double-layer LaBr2 / r2SCAN+rVV10 / reversible work of separation per unit interface area 0.193 J m⁻² / shear stiffness 10.6 GPa/nm / z_min(upper-layer nuclei) − z_max(lower-layer nuclei) 3.09 Å